non-crystalline Al0.65Ti0.19La0.16O1.59 by r2SCAN+rVV10 (remark: a learned potential made the glass) → vibrational specific heat (harmonic, T = 500 K) 0.744 J/g·K, vibrational specific heat (harmonic, T = 600 K) 0.778 J/g·K